DFT-r2SCAN gives a random alloy of CoIrAl9 (P21/c) a heat of mixing of 4.8 meV per atom, a solid-solution interaction parameter W of 0.106 eV per shared site, a crystal density of 4.84 g/cc and a unit-cell volume increase over the Vegard value of 0.1 %.
DFT-r2SCAN predicts that a random solid solution of ZnxMg1−xGeO3 (x = 0.625) (R-3, no. 148) has a heat of mixing of -1.0 meV per atom, a solid-solution interaction parameter W of -0.021 eV per shared site, a crystal density of 5.78 g/cc and a unit-cell volume increase over the Vegard value of 0.0 %.
r²SCAN+rVV10 predicts that a random solid solution of CdS1−xSex (x = 0.75) (P6_3mc, no. 186) has a heat of mixing of 2.8 meV per atom, a solid-solution interaction parameter W of 0.030 eV per shared site, a crystal density of 5.42 g/cc and a unit-cell volume increase over the Vegard value of -0.1 %.
DFT-r2SCAN predicts that a random alloy of W1.25V3.75Si3 (I4/mcm) has a heat of mixing of -29.5 meV per atom, a solid-solution interaction parameter W of -0.251 eV per shared site, a crystal density of 7.94 g/cc and a unit-cell volume increase over the Vegard value of 0.2 %.
DFT-r2SCAN gives a random solid solution of Nb1−xAux (x = 0.25) (Im-3m, no. 229) a heat of mixing of -57.7 meV per atom, a solid-solution interaction parameter W of -0.308 eV per shared site, a crystal density of 11.1 g/cc and a unit-cell volume increase over the Vegard value of -0.7 %.
DFT-r2SCAN predicts that a random solid solution of Nb1.5Ti1.5B4 (Immm, no. 71) has a heat of mixing of -37.1 meV per atom, a solid-solution interaction parameter W of -0.346 eV per shared site, a crystal density of 6.00 g/cc and a unit-cell volume increase over the Vegard value of 0.0 %.
r²SCAN+rVV10 gives a random solid solution of Mo(S1−xTex)2 (x = 0.25) (P6_3/mmc, no. 194) a heat of mixing of 22.5 meV per atom, a solid-solution interaction parameter W of 0.180 eV per shared site, a crystal density of 5.64 g/cc and a unit-cell volume increase over the Vegard value of 3.0 %.
DFT-r2SCAN gives a random solid solution of (GdxBi1−x)2Sn2O7 (x = 0.125) (Fd-3m, no. 227) (remark: The cell didn't keep the structure that is given, since the atoms of one kind of site moved 0.34 Å together, so its values are those of a distorted form) a heat of mixing of -16.3 meV per atom, a solid-solution interaction parameter W of -0.819 eV per shared site, a net magnetic spin moment μ_spin of 0.00 Bohr magnetons per atom, a crystal density of 8.21 g/cc and a unit-cell volume increase over the Vegard value of 2.3 %.